Calculated properties

rutile tin dioxide, substitutional As impurity at the Sn site ($\mathrm{As_{Sn}}$), chemical potentials referenced to the elemental phases / HSE (remark: not checked against measurements) / formation energy (E$_{F}$ = E$_{g}$/2) 1.38 eV / most stable charge state with the Fermi level at midgap 1 e / ΔE$_{f}$(q = +1) with the Fermi energy at the VBM -0.05 eV
tetragonal ZrO$_{2}$ (zirconia) in P4$_{2}$/nmc, #137, substitutional C impurity at the O site ($\mathrm{C_{O}}$), chemical potentials referenced to the elemental phases / r²SCAN with HSE06 band edges (remark: an unsure finite-size correction; not checked against measurements) / formation energy (E$_{F}$ = E$_{g}$/2) 5.26 eV / most stable charge state with the Fermi level at midgap 6 e
Al7BN8 in Cm, interstitial C, an ordered alloy, with the pure elements as reservoirs / rev-vdW-DF2 with HSE06 band edges (remark: a lower state may be missing; not checked against measurements) / formation energy (E$_{F}$ = E$_{g}$/2) 4.11 eV / most stable charge state with the Fermi level at midgap 0.00 e
corundum (alumina), substitutional In impurity at the Al site ($\mathrm{In_{Al}}$), chemical potentials referenced to the elemental phases / r²SCAN with HSE06 band edges (remark: not checked against measurements) / formation energy (E$_{F}$ = E$_{g}$/2) 5.06 eV / most stable charge state with the Fermi level at midgap 0.00 e